DFT results

Calculations on Y₂BiCu₃O₆ in C2/m with SevenNet-0+D3(BJ) (machine-learned potential) yield a bulk modulus B0 of 115 GPa.
With mBEEF, we obtain for the (110) facet of Hf₂FeIn in P4/mmm (10.7-Å-thick slab) (remark: doubtful: it includes the strain energy of another functional's geometry) a surface formation energy of 1.5 J/m^2.
With rVV10, we obtain for Nb₂WReSe₈ in Pmm2 a density of states within about 0.4 eV of the Fermi energy of 0.545 states/eV per atom and a largest atomic spin magnetic moment of 0.000 μB.
Calculations on antimony substituting for selenium (site 1 of 4) in Zn₃In₂Se₆ in R3 (1 out of 18) with r²SCAN yield a ΔE_sub of 2.3 eV.
Calculations on the (010) facet of TiSiGe in Fdd2 (4.3-Å-thick slab) with WC (remark: doubtful: it includes the strain energy of another functional's geometry) yield a surface formation energy of 1.8 J/m^2.
With r²SCAN, we obtain for NaLiTaNbTe₄ in C2/m a mh* (harmonic average over directions) of 0.844 m0 and a ΔH_mix relative to NaLiNb₂Te₄ (P3̄m1) and NaLiTa₂Te₄ (P3̄m1) of -1.361 meV/atom.
Calculations on the (112̄0) facet of HfNb₂WN₄ in P6̄m2 (7.4-Å-thick slab) with MVS yield a density of states within about 0.2 eV of the Fermi energy of 0.350 states/eV per atom.
With GGA-PBEsol, we obtain for Y₂Pt₅Cu₅ in Pmmm a density of states within about 0.4 eV of the Fermi energy of 0.400 states/eV per atom.
Calculations on a neutral carbon monovacancy in TiTaC in P3m1 (27-atom supercell, referenced to the pure elements) with r²SCAN yield a formation enthalpy of 2.6 eV.
With TM, we obtain for CaMgAu₂ in P4/mmm a density of states within about 0.2 eV of the Fermi energy of 0.421 states/eV per atom and an average vF of 7.731 10⁵ m/s.
Calculations on the (001) facet of Au₂Cu in I4/mmm (11.0-Å-thick slab) with HSE yield a density of states within about 0.2 eV of the Fermi energy of 0.264 states/eV per atom.
Calculations on Zn₂HfGeO₆ in R3 with GGA-PBEsol yield an electron effective mass m* of 0.31 m0.
With rSCAN, we obtain for a sheet of SnZnSSe in R3m (1 layer) a mh* (harmonic average over directions) of 2.055 m0.
Calculations on the (110) surface of TiVO4 in Pmma (5.3 Å film) with GGA-PBEsol yield a density of states within about 0.2 eV of the Fermi energy of 0.308 states/eV per atom, a spin polarization around the Fermi energy of 63.71 % and a largest atomic spin magnetic moment of 1.115 μB.
Calculations on a two-dimensional crystal of InGaS₂ in Cm (1L nanosheet) with HSE06+D3 yield a cleaving energy of 0.2 J/m^2.
Calculations on the (112̄0) facet of IrCo in P6̄m2 (6.6-Å-thick slab) with GGA-PBEsol yield a net spin moment of 1.0 μB per atom.
With GGA-PBEsol, we obtain for Sr₂ZnNAs in P2₁/m a mh* (harmonic average over directions) of 0.189 m0, a G_Hill of 34.43 GPa, an E_VRH of 85.79 GPa, a νH of 0.246, a polycrystalline longitudinal sound velocity of 4.544 km/s and a transverse elastic wave velocity in the polycrystal of 2.638 km/s.
With GGA-PBEsol, we obtain for LaMo₂Si₂C in P4/mmm a density of states within about 0.4 eV of the Fermi energy of 0.512 states/eV per atom.
With SevenNet-0 (machine-learned potential), we obtain for a neutral Ni vacancy in CeNiB4 in I4/mmm (24-atom cell, from the pure elements) a formation enthalpy of 1.4 eV.
Calculations on the (112̄0) facet of Zr₂SbP in P6₃/mmc (3.8-Å-thick slab) with BEEF-vdW yield a density of states within about 0.2 eV of the Fermi energy of 0.565 states/eV per atom.
Calculations on molybdenum substituting for copper in stannite Cu₂CdSiTe₄ in I4̄2m (1 out of 8) with GGA-PBEsol (remark: doubtful: the moment doesn't fit the electron count, so bands are partly filled on this k-mesh) yield a net spin magnetisation per cell of 0.704 μB and a largest atomic spin magnetic moment of 0.332 μB.
Calculations on Al substituting for In in MgCu4In in F-43m (1 in 4) with MACE-MPA-0 (machine-learned potential) yield a ΔE_sub of -0.1 eV.
Calculations on Mg3Ag4Al in R-3m with rev-vdW-DF2 yield a density of states within about 0.4 eV of the Fermi energy of 0.257 states/eV per atom.
Calculations on a (11-20) film of TiRhGe (about 9 Å thick (on the ordered crystal's own axes), with Ir for the outermost Rh) with BEEF-vdW yield an E_vac − EF of 4.8 eV.
With r2SCAN+rVV10, we obtain for the (110) facet of Zr₂Co₃Si₄ in Cmce (4.8-Å-thick slab) (remark: doubtful: it includes the strain energy of another functional's geometry) a surface formation energy of 2.6 J/m^2.
Calculations on sulfur substituting for arsenic in In₂AlAs₂Sb in I4̄m2 (1 out of 10) with GGA-PBEsol yield a calculated energy gap between occupied and unoccupied states of 0.000 eV.
With GGA-PBEsol, we obtain for a neutral platinum monovacancy in Sr₂CaPt₆PdB₂ in P1̄ (36-atom supercell, referenced to the pure elements) a formation enthalpy of 2.4 eV.
With GGA-PBEsol, we obtain for TaMoRu₃Pt₃ in P6̄m2 a density of states within about 0.4 eV of the Fermi energy of 0.611 states/eV per atom.
With r2SCAN+rVV10, we obtain for neutral fluorine at an interstitial site in TaWSe₄ in P6̄m2 (24-atom simulation cell) a density of states within about 0.4 eV of the Fermi energy of 0.199 states/eV per atom.
Calculations on a neutral magnesium monovacancy in MgPd₅Bi in P4/mmm (28-atom simulation cell) with GGA-PBEsol yield a density of states within about 0.4 eV of the Fermi energy of 0.632 states/eV per atom.
With LDA+SOC, we obtain for Cu5Hg2Al in Fmmm a density of states within about 0.4 eV of the Fermi energy of 0.239 states/eV per atom.
Calculations on the (110) facet of WIr in P4/mmm (7.8-Å-thick slab) with GAM yield a density of states within about 0.2 eV of the Fermi energy of 0.958 states/eV per atom.